Ga₅BN₆ [P6̄2m]; r²SCAN+rVV10; mass density: 4.949 g/cm^3; nearest-neighbor distance averaged over all atoms: 1.715 angstrom; lattice parameter a: 5.353 angstrom; c: 5.995 angstrom; mean B–neighbor distance (3 nearest neighbors): 1.514 angstrom; mean Ga–neighbor distance (3 nearest neighbors): 1.844 angstrom